Computed values

## silicon carbide (P6_3mc), substitutional Ga on the Si site at the (3,1) single Shockley stacking fault on the (0001) plane, 4H polytype, Zhdanov numbers counted towards the Si face, charge -1, relative to its hexagonal site in the bulk on the polar fault's lower-energy side
r2SCAN (VASP) results
remark: not checked against measurements; uncertain by about 0.005 eV from the potential step across the fault
site energy (0.9 Å from the fault's middle towards the anion face, in cubic stacking): 0.017 eV
site energy (1.6 Å from the fault's middle towards the cation face, in hexagonal stacking): -0.062 eV
site energy (3.5 Å from the fault's middle towards the anion face, in cubic stacking): 0.066 eV
site energy (4.1 Å from the fault's middle towards the cation face, in hexagonal stacking): -0.018 eV
site energy (13.5 Å from the fault's middle towards the anion face, in cubic stacking): 0.064 eV

## aluminum (Fm-3m), Ir substituting for Al at the (111) coherent twin boundary, relative to its site in the bulk
RPBE on rescaled r2SCAN geometries (VASP) results
remark: not checked against measurements
site energy (0.0 Å from the fault's middle, in hexagonal stacking): 0.008 eV
site energy (2.3 Å from the fault's middle, in cubic stacking): 0.172 eV
site energy (4.6 Å from the fault's middle, in cubic stacking): -0.027 eV

## silicon (Fd-3m), Cu interstitial at the (111) coherent twin boundary, charge +1, relative to its lowest site in the bulk
r2SCAN (VASP) results
remark: not checked against measurements
site energy (0.0 Å from the fault's middle, beside 6 Si, the lower of its 2 distinct values): 0.031 eV
site energy (0.0 Å from the fault's middle, beside 6 Si, the higher of its 2 distinct values): 0.036 eV
site energy (0.1 Å from the fault's middle, beside 6 Si): 0.227 eV
site energy (1.4 Å from the fault's middle, beside 6 Si): 0.010 eV
site energy (2.8 Å from the fault's middle, beside 4 Si): -0.026 eV
site energy (3.1 Å from the fault's middle, beside 6 Si): 0.048 eV

## gallium arsenide (F-43m), Zn substituting for Ga at the (110) antiphase boundary, after sliding sideways from the ideal structure, charge -1, relative to its site in the bulk
HSE06 on r2SCAN geometries (VASP) results
remark: not checked against measurements
site energy (0.9 Å from the fault's middle, beside 1 Ga and 3 As): 0.270 eV
site energy (3.0 Å from the fault's middle, beside 4 As): -0.054 eV

## gallium phosphide (F-43m), Ti substituting for Ga at the (110) antiphase boundary, after sliding sideways from the ideal structure, charge +1, relative to its site in the bulk
r2SCAN (VASP) results
remark: not checked against measurements
site energy (0.9 Å from the fault's middle, beside 3 P and 1 Ga): 0.615 eV
site energy (2.9 Å from the fault's middle, beside 4 P): -0.080 eV
site energy (4.9 Å from the fault's middle, beside 4 P): -0.056 eV
site energy (6.8 Å from the fault's middle, beside 4 P): 0.011 eV